Task: estimate the GGA-PBEsol result for the InGaAsSb (11-20) surface [P3m1, no. 156] (d_slab = 6.6 Å).
Answer: EA 4.2 eV

Q: What does AM05 give for Bi2BaCl8 [C2/m, no. 12]?
A: The volume per atom is 26 Å³/atom.

Task: estimate the r²SCAN result for a 2D sheet of WSTe [P63mc, no. 186] (2-layer) (remark: doubtful).
Answer: EA 3.0 eV

Task: estimate the revPBE+D3(BJ) result for Rb2FCl [P4/mbm].
Answer: effective mass of electrons 0.45 m_e

Q: What does GGA-PBEsol give for the PbCl2 (110) surface [Fm-3m, no. 225] (d_slab = 4.9 Å)?
A: The average nearest-neighbour interatomic distance is 2.716 Å, the slab thickness between the outermost nuclei is 2.614 Å and the shortest nearest-neighbor distance is 2.716 Å.

Q: What does PBE+D3(BJ) give for a 2D sheet of LaCeTe6 [Amm2, no. 38] (2-layer) (remark: doubtful)?
A: The N(E) within ~0.2 eV of EF is 0.693 states/eV per atom and the electron spin polarization in an energy window around EF is 54.68 %.

Task: estimate the GGA-PBE result for Rb2CaZnBr6 [Fm-3m].
Answer: ε∞ (isotropic average) 3.345

Task: estimate the GGA-PBE result for the InAuAsCl (100) surface [Pmn21, no. 31] (d_slab = 4.1 Å).
Answer: average nearest-neighbour interatomic distance 2.516 Å, slab thickness between the outermost nuclei 3.425 Å and shortest nearest-neighbor distance 2.444 Å

Task: estimate the revTPSS result for the (10-11) surface of Li2SnN2 [P-3m1] (5.1 Å film).
Answer: valence band maximum below the vacuum level 3.8 eV

Q: What does GGA-PBE give for the Ni4ReMo (100) surface [C2/m, no. 12] (d_slab = 7.6 Å)?
A: The N(E) within ~0.2 eV of EF is 1.088 states/eV per atom.

Task: estimate the GGA-PBEsol result for the (100) surface of NaPd3 [I4/mmm] (3.9 Å film).
Answer: work function Φ 3.4 eV

Task: estimate the MACE-MPA-0 (machine-learned potential) result for ZnCd2SSe2 [I-4m2, no. 119].
Answer: E_f -0.7 eV per atom

Q: What does PW91 give for the (110) surface of TiRu2Cu [P4/mmm] (8.7 Å film) (remark: doubtful: it includes the strain energy of another functional's geometry)?
A: The surface energy per unit area is 1.8 J m⁻².

Task: estimate the r²SCAN result for a Si substitutional on Ga in AlGa2In5Sb8 [Amm2, no. 38] (site fraction 1/4).
Answer: a 4.554 Å, b-axis length 18.10 Å, cell parameter along the c axis 12.78 Å, ⟨dNN⟩ (dopant site, 4-fold coordination) 2.661 Å and change in average atomic volume 0.375 %

Task: estimate the LDA result for a neutral Si-on-Sn antisite defect in GeSi3C3Sn [P3m1, no. 156] (vs. pure elements, 32 atoms/cell) (remark: doubtful: it includes the strain energy of another functional's geometry).
Answer: formation energy E_f -1.7 eV

Q: What does GGA-PBEsol give for the GaIn2P2Sb (11-20) surface [P3m1, no. 156] (d_slab = 8.5 Å) (remark: doubtful: it includes the strain energy of another functional's geometry)?
A: The surface energy per unit area is 0.5 J m⁻².

Q: What does HSE give for a 2D sheet of O1-NiO2 (3-layer)?
A: The calculated direct band gap is 2.656 eV.

Task: estimate the LDA result for the TiZrN2 (11-20) surface [R-3m, no. 166] (d_slab = 9.3 Å).
Answer: surface energy per unit area 3.0 J m⁻²

Task: estimate the CHGNet 0.3.0 (machine-learned potential) result for Co2YLaO6 [R32, no. 155].
Answer: largest normal-mode wavenumber at the simulation cell's Brillouin-zone center 433.6 cm^-1

Task: estimate the SevenNet-l3i5 (machine-learned potential) result for a F substitutional on O (next to 1 Pd) in PdBa2O3 [Immm, no. 71] (site fraction 1/15).
Answer: substitutional energy -1.7 eV

Q: What does r²SCAN give for a neutral Zn-on-Mg antisite in MgZn3O4 [P3m1] (32-atom cell, from the pure elements)?
A: The formation energy E_f is 2.4 eV.

Q: What does GGA-PBEsol give for the rutile VO2 (100) surface (d_slab = 6.8 Å)?
A: The magnetic moment per atom is 0.3 Bohr magnetons per atom.

In experiments on MoS2 (P63/mmc), the electron affinity is 4 eV.
Task: estimate the PBE+D3(BJ) result for a sheet of 3R-MoS2 [R3m] (5 layers) (remark: doubtful).
Answer: EA 4.5 eV

Q: What does rev-vdW-DF2 give for a 2D sheet of MnInPCl [R3m, no. 160] (1 monolayer)?
A: The energy of cleavage is 0.4 J m⁻².